Simulation summary

hexagonal HfAuIn (P-6m2), (11-20) facet, slab thickness = 4.7 Å / HSE06 (remark: doubtful) / DOS within ~0.2 eV of EF 0.742 states/eV per atom